DFT results

- AuK<sub>2</sub> [I4/mcm, No. 140]: r2SCAN meta-GGA ΔH<sub>f</sub> -0.20 eV atom⁻¹
- FeTi<sub>2</sub>V [P4/mmm, No. 123]: r2SCAN meta-GGA largest on-site spin moment (sphere-integrated) 1.95 Bohr magnetons